An ordered monolayer of the carboxylic acid C7H5F9O2 (R-COOH → RCOO* + ½ H2, R = 1H,1H,2H,2H-perfluorohexyl) on bare (111)-oriented copper surface (2.6 molecules/nm², 1 per cell) was studied in rev-vdW-DF2 (remark: not checked against measurements), where its energy change per molecule on reaction of the gas with the uncoated surface (negative if energy is released) equals -0.88 eV, its SAM formation energy per area vs the unfunctionalized surface and gas-phase precursor (favorable when negative) equals -2.3 eV/nm² and its Φ_bare equals 5.08 eV. Within PBE0-D3(BJ), gaseous CH3N(CH3)CH2CHCH2 is found to have a total dipole moment of 0.52 D, an E_HOMO of -6.29 eV, a theoretical energy gap between the HOMO and LUMO of 6.16 eV, a zero-point energy (ZPE) of 403.8 kJ/mol and a standard molar entropy at 298 K of 352 J/(mol K). Within rev-vdW-DF2, the reaction Mo(CH2CHCH2)Cp(CO)2* → Mo(CH2CHCH2)(CO)2* + (Cp)* on Mo(110) precovered with 4.6 H per nm² (1.75 nm² surface supercell) (remark: DFT didn't follow the whole path) is found to have a Mo-C separation at the saddle point for the dissociating bond of 2.42 Å, a TS imaginary mode frequency with a frozen slab (absolute value) of 61 cm⁻¹, a net adsorbate charge at the transition state from Bader analysis of -3.06 e and a ZPE correction to Ea,fwd of -0.11 eV. the aqueous cleavage of the Si-O bond of SiH(OSiH3)2-OSiH3 (a cluster model of hydrogen silsesquioxane) by acid hydrolysis with H3O⁺ (explicit solvation by 3 further H2O, 1 mol dm⁻³ etchant, by an associative mechanism) was studied in ωB97M-V/C-PCM//B3LYP-D4 (remark: this method missed its lab check; probably too high, as the hydronium must stay beside the bond), where its overall free-energy barrier ΔG‡ (25 °C, largest climb from the reactants or any earlier minimum) equals 91.4 kJ/mol and its log10 k (Eyring, per bond, k in s⁻¹, 25 °C, 1 M etchant) equals -3.2. 3R-stacked bilayer MoS2 (AbA BcB) (stacking listed bottom to top, anions in uppercase) was studied in optB86b-vdW (remark: not checked against measurements; sensitive to the choice of valence shells), where its interlayer distance between facing atomic planes equals 3.041 Å. amorphous-phase Ir35Al65 (liquid-quenched, without atomic vibrations) was studied in r2SCAN + Kubo-Greenwood on PBEsol geometries (remark: this method missed its lab check on glasses; a learned potential made the glass), where its zero-temperature resistivity equals 239 μΩ·cm. Within scalar-relativistic r2SCAN, the N + Si system (two neutral atoms in free space) (lowest electronic state found, relative to the separated-atom limit) (remark: not checked against measurements) is found to have a pair interaction energy at an interatomic distance of 0.9 Å of 37.93 eV, a pair interaction energy at an interatomic distance of 1 Å of 20.06 eV, a pair interaction energy at an interatomic distance of 1.1 Å of 8.795 eV, a pair interaction energy at an interatomic distance of 1.2 Å of 2.042 eV, a pair interaction energy at an interatomic distance of 1.3 Å of -1.772 eV and a pair interaction energy at an interatomic distance of 1.4 Å of -3.718 eV. a shorted capacitor of wurtzite Al0.67Sc0.33N (0001) on Pt(111) and under Ti-ended TiN(111) (8 cation planes thick, ordered alloy with zigzag chains of the rarer cation, fcc Pt and rock-salt TiN strained to fit the film, abrupt single-domain model, polarized away from the top interface) was studied in PBEsol with a finer k-mesh on r2SCAN+rVV10 geometries (remark: the same calculation in HSE06 missed its lab check; the top electrode is strained by up to 5.6%), where its electron injection barrier at the electrode from which the polarization points away equals 0.51 eV, its conduction-band offset from the electrode Fermi level (P toward the interface) equals 1.92 eV, its EF − EV at the interface that the polarisation points away from equals 2.42 eV and its hole barrier height for polarization directed toward the interface equals 1.01 eV. The nitrogen–vacancy pair moving on the carbon sublattice in zinc-blende silicon carbide (path: the lowest for long-range travel, charge +1) was studied in HSE06 (remark: a rival form or path lies close; not checked against measurements), where its lowest principal component of the activation elastic dipole tensor, transition state minus the orientation average of the ground state (positive if the crystal expands) equals -11.4 eV, its intermediate principal value of the saddle-point elastic dipole tensor relative to the orientation-averaged ground state (positive = expansive) equals -6.8 eV and its max. principal value of the migration dipole tensor, transition state minus orientational average of the ground state (> 0 for expansion) equals 24.5 eV. Within RPBE//rev-vdW-DF2, the reaction Ta(HI)NI2* → TaNI2* + HI* on N-terminated ε-TaN(10-11) (remark: this method puts whole depositions too far uphill) is found to have a ΔE of reaction with adsorbates at infinite separation of -0.55 eV. The band of the antisymmetric deformation of CH3 bonded to C (2 modes per cell) at the reacting site after the step Si-H* + Hf(NEtMe)4 → Si-NEtMe* + HfH(NEtMe)3 on H/Si(100)-(2×1) at 1 ML coverage (one H on each dimerized Si) (1.2 nm² supercell) was studied in PBEsol (remark: not checked against measurements; the product may have lower forms; rough, from few k-points), where its infrared intensity per cell, sum of the two in-plane polarizations equals 1.3 km/mol. Migration of the zinc interstitial in monoclinic zirconium dioxide (path: the lowest for long-range travel within one plane, charge +2) was studied in HSE06 (remark: a rival form or path lies close; not checked against measurements), where its migration volume (positive if pressure raises the barrier) equals 7.3 Å³, its slope of migration energy vs. tensile biaxial strain in the (001) plane equals -112 meV/% and its strain coefficient of the migration energy under uniaxial tension along [100] equals 4 meV/%.